{"formula": "an O vacancy with added N near the interface of amorphous HfO2 on amorphous InGa3Zn2O8", "case": "6.3 Å into the amorphous InGa3Zn2O8 from interface 1", "xc": "r2SCAN", "remark": "one site in one model; not checked against measurements", "binding energy (positive if bound) relative to a free N atom (charge +1 before and after) [eV]": 4.30, "binding energy (positive if bound) relative to a free N atom (charge 0 before and after) [eV]": 4.34, "binding energy (positive if bound) relative to a free N atom (Fermi level at the CBM of amorphous InGa3Zn2O8) [eV]": 5.07}
{"formula": "nickel monosilicide", "sg": "Pnma", "case": "unsupported 1.84-nm-thick nanosheet with (010) faces, made, thickness: 11 atomic layers, top-side adsorbate: ordered F at 3.5 atoms/nm², temperature: 300 K, transport direction: [100]", "xc": "RPBE on rescaled r²SCAN geometries", "remark": "not checked against measurements", "ballistic conductance per width [G₀/nm]": 12.3, "ballistic conductance per cross-sectional area [×10¹⁵ S/m²]": 0.511, "ratio to the bulk's ballistic conductance per area": 0.802, "ratio to the bulk's conductivity (at the same constant relaxation time)": 0.569, "ratio to the clean film's ballistic conductance (along the same crystal direction)": 0.865}